DFT results

According to HSE06 on r²SCAN geometries, a Zn atom (bonded to 3 O; to 4 O without the defect; 3.97 Å from the defect) at interstitial H (charge -1; as a hydroxyl; nearest metals Zn at 2.5 Å, Ga at 2.8 Å, In at 2.9 Å, Zn at 3.0 Å and Ga at 3.1 Å) in a-InGaZnO4 model prepared by cooling at 270 K/ps (remark: such values missed their lab check; a learned potential made the glass; metals trap two of the electrons, and in HSE06 such forms are almost never as stable as charge +1; includes a lasting rearrangement of the glass) has an electric quadrupole interaction constant C_Q(⁶⁷Zn) of 42.2 MHz.